Within PBEsol+D3(BJ), Ba2SrMgSi2 [Pmc21] (remark: doubtful: it includes the strain energy of another functional's geometry) is found to have a mixing energy relative to BaSrSi and BaMgSi in the Pnma structure of 21.37 meV/atom.
Within LAK, barium strontium magnesium silicide (Ba4Sr3MgSi4) [No. 6] (remark: doubtful: it includes the strain energy of another functional's geometry) is found to have a mixing energy relative to BaSrSi and BaMgSi in the Pnma structure of 21.98 meV/atom.